We ran HSE06 on IrNiAg2Al6 [Amm2] and found that its computed bandgap is 0.00 eV.
When In2Ga2AlSb5 [C2] is calculated with MN12-SX, the computed bandgap is 0.45 eV.